Calculated properties

| compound | symmetry | method | computed band gap [eV] |
|---|---|---|---|
| C20H19ClN2O | No. 1 | r2SCAN+rVV10 | 3.34 |
| ZnGa4Al15 | No. 123 | DFT-r2SCAN | 0.00 |